Computed values

Formula	Symmetry	System	Theory	Remark	Result	expt.
rhombohedral OICl	R-3	F_O center, 1/12 substitution	GGA-PBEsol	-	ΔE_sub -0.71 eV	-
tetragonal Al₂NiPt	I4/mmm	(100) surface, 6.2 Å thick	r²SCAN	-	density of electronic states g(E) within roughly 0.2 eV on either side of the Fermi level 0.394 states/eV per atom	-
triclinic ordered PtS₀.₈Se₁.₂	P1	neutral V_Pt center (site 4 of 5), 30 atoms per supercell	PBE+D3(BJ)	-	avg. 1NN radial relaxation around the defect (+ outward, − inward) 0.082 Å; largest displacement of a host atom 0.149 Å	-
tetragonal AgAl	P4/mmm	-	EAM (force field)	-	alloy formation energy referenced to the Fm-3m phases of aluminum and silver -38.34 meV/atom	-
orthorhombic TaScB₂	Pmn2₁	-	MS2	-	density of electronic states g(E) within roughly 0.2 eV on either side of the Fermi level 0.489 states/eV per atom	-
orthorhombic tridymite (SiO2)	C2221	(110) surface, 4.4 Å film	GGA-PBE	-	surface energy σ 0.54 J m⁻²	SiO2 (amorphous, fused silica): mean surface energy = 0.3 J/m² (approximate, solid-vapour)
rhombohedral ZnSiN₂ (zinc silicon nitride)	R3m	(11-20) surface, 6.2 Å thick	HSE06@PBE	-	computed VBM–CBM gap 2.73 eV	-
GaS (gallium(II) sulfide)	-	neutral V_Ga center in a sheet, 36 atoms per supercell	PBE+D3(BJ)	doubtful	E_vac − EF 5.74 eV	-